DFT results

Within TASK, Mg5CaSe6 (C2/m) is found to have an effective mass of electrons of 0.41 m₀.
Be2Zn2TeSe3 (Pm) was studied in PBEsol, where its computed minimum vertical band gap equals 1.386 eV.
Within r²SCAN, VHfWO6 (P312) (remark: not the ground state; without LO-TO splitting) is found to have a highest Γ-point phonon frequency of 761 cm^-1.
HfSiC2 (Pmn2_1) was studied in r²SCAN, where its D_calc equals 8.389 g/cm³, its average distance from each atom to its closest neighbor equals 1.948 Å, its unit cell dimension a equals 3.290 Å, its unit-cell parameter b equals 7.955 Å, its c lattice constant equals 3.488 Å and its average of the 4 shortest interatomic distances from the Hf site equals 2.293 Å.
Within r²SCAN, CaBaSe2 (R-3m) is found to have a direction-averaged optical dielectric constant of 5.007, an orientationally averaged refractive index in the long-wavelength limit of 2.238 and a birefringence n∥ − n⊥ relative to the optic axis of 0.018.
Au2AgZn (R-3m) was studied in HSE06, where its formation energy from the elements equals -0.11 eV/atom.
Within r²SCAN, CdLiSBr (P3m1) (remark: doubtful) is found to have a harmonic mean of the directional hole effective masses of 0.480 m₀.
SnVS2Te2 (P3m1) was studied in rVV10, where its magnetic moment per atom equals 0.18 μB/atom.
Within LDA, PdTiGe (F-43m) is found to have a computed band gap of 0.74 eV.
PbHgS2 (P3m1) was studied in SevenNet-0 (machine-learned potential), where its formation energy from the elements equals -0.27 eV/atom.
NaLiZrF6 (P312) was studied in PET-MAD-S 1.6 (machine-learned potential), where its GH equals 28.72 GPa, its Young's modulus (Voigt–Reuss–Hill average) equals 73.21 GPa, its highest Γ-point phonon frequency of the simulation cell equals 571.6 cm^-1, its enthalpy of mixing ΔH_mix from the P-31m end members Na2ZrF6 and Li2ZrF6 equals 13.43 meV/atom, its isotropic Poisson ratio (VRH) equals 0.275 and its longitudinal sound velocity vl (polycrystalline) equals 5.129 km/s.
Within PBEsol, As4O7 (P-1) (remark: doubtful: two programs disagree under PBEsol) is found to have a harmonic mean of the directional hole effective masses of 1.853 m₀.
Within r2SCAN+rVV10, PtRh4 (I4/m) is found to have a computed band gap of 0.00 eV.
Within HSE06, Ni4Cr (I4/m) is found to have a wavenumber of the lowest-lying optical phonon at the Brillouin zone centre (negative if imaginary) of 185.5 cm^-1.
Within r2SCAN+rVV10, GaOsCl6 (R-3m) (remark: not the ground state) is found to have a magnetic moment per atom of 0.00 μB/atom.
Within OFR2, NiVTi2 (P4/mmm) is found to have a formation energy from the elements of -0.19 eV/atom.
Within PET-OMat-S (machine-learned potential), PtNa2S2 (Cmc2_1) is found to have a V/N of 20.6 A^3/atom.
Within PET-OMat-S (machine-learned potential), W2Nb (Cmmm) is found to have a V/N of 16.8 A^3/atom.
Within LDA+SOC, VTa (P4/mmm) (m/n superlattice, m = 3, n = 3) is found to have a computed band gap of 0.00 eV.
Al7NP3As3 (R3m) was studied in LAK, where its computed minimum vertical band gap equals 0.869 eV.
Within PET-OMAD-S (machine-learned potential), Ta2CuCS2 (P3m1) (remark: without LO-TO splitting) is found to have a highest Γ-point phonon frequency of 631 cm^-1.
Within LDA, PtSn2S3Se3 (Cm) (remark: doubtful: it relaxed to a cell whose proportions differ from the given one's by over 8%) is found to have a computed band gap of 0.09 eV.
Within HSE06, BaMgPd2Zn2 (P-3m1) (+1% biaxial strain in the (11-20) plane) is found to have a computed band gap of 0.00 eV.
Within PBEsol, InWZr2 (P4/mmm) is found to have an electron-phonon resistivity at 300 K of 31.5 uOhm cm.
LaAcAg2Se4 (P2/m) was studied in HSE06 (remark: without LO-TO splitting), where its highest Γ-point phonon frequency equals 164 cm^-1.
Within PET-OMAD-S (machine-learned potential), PbAgBi (P63mc) (remark: without LO-TO splitting) is found to have a highest Γ-point phonon frequency of 110 cm^-1.
Within HSE06, Al2GaBAs4 (R3m) is found to have a computed minimum vertical band gap of 0.853 eV and a harmonic mean of the directional hole effective masses of 0.197 m₀.
CaRb2Cl2I2 (I4/mmm) was studied in MACE-MPA-0 (machine-learned potential), where its elastic modulus C44 equals 6.19 GPa, its isotropic Poisson ratio (VRH) equals 0.264, its longitudinal sound velocity vl (polycrystalline) equals 2.902 km/s, its isotropic aggregate VS equals 1.644 km/s and its Debye temperature (elastic) equals 159.9 K.
Ca3Mg (Pm-3m) was studied in vdW-DF3-opt1, where its formation energy from the elements equals -0.02 eV/atom.
Within WC, PbSrF6 (R-3) (sheared by +6.75% between the [1-100] and [11-20] axes) is found to have a computed band gap of 3.89 eV.
LaCaAsS (R3m) was studied in r2SCAN+D3(BJ) (remark: doubtful), where its ε(0) equals 19.7.
Ga3Co4Mn (R-3m) (biaxially strained by -3.6% in the (0001) plane) was studied in r²SCAN, where its magnetic moment per atom equals 0.68 μB/atom.